DFT results

SnGeS3Se (P1) by PBEsol+D3(BJ) (remark: doubtful: it includes the strain energy of another functional's geometry) => energy of mixing from Sn2S3Se and Ge2S3Se in the C2 structure -3.671 meV/atom